DFT results

We ran r2SCAN+rVV10 with HSE06 band edges on a missing beryllium atom in SiS2-type BeCl$_2$ (at the allowed chemical potentials that minimize its formation energy) and found that its formation energy with Fermi level at valence band top (charge +2) is 3.21 eV, its formation energy with Fermi level at valence band top (charge +1) is 2.93 eV, its formation energy with Fermi level at valence band top (charge 0) is 3.40 eV, its formation energy with Fermi level at valence band top (charge -1) is 5.16 eV and its formation energy with Fermi level at valence band top (charge -2) is 9.57 eV.